We ran revPBE on a nanosheet of TiSSe and found that its electron affinity χ is 5.6 eV.

When a nanosheet of moly disulfide (under an in-plane biaxial strain of +0.8%) is calculated with r2SCAN, the electron affinity χ is 4.6 eV.

When a nanosheet of Sb4S3Te3 is calculated with r2SCAN, the electron affinity χ is 4.8 eV.

When a nanosheet of titanium disulphide is calculated with r2SCAN, the electron affinity χ is 5.8 eV.

We ran HSE06@PBE on a sheet of ZrPtS2Se2 (remark: doubtful) and found that its electron affinity χ is 4.6 eV.

We ran r2SCAN on a nanosheet of SbAlSe2Te (remark: doubtful) and found that its electron affinity χ is 4.2 eV.

We ran LAK on a nanosheet of SnBiSbTe4 (uniaxially strained in-plane by +2%, normal to a shortest lattice vector) (remark: doubtful) and found that its electron affinity χ is 4.2 eV.

We ran r2SCAN on a sheet of FeCl3 and found that its electron affinity χ is 6.4 eV.

When a nanosheet of gallium monotelluride is calculated with PBE+D3, the electron affinity χ is 3.4 eV.

We ran PBE on a nanosheet of Hg2SnBr6 and found that its electron affinity χ is 4.8 eV.

We ran HSE06 on a sheet of HfZrSnSe6 and found that its electron affinity χ is 5.6 eV.

When a nanosheet of AgBiCl4 (in the unit cell of NaBiCl4) is calculated with r2SCAN, the electron affinity χ is 4.5 eV.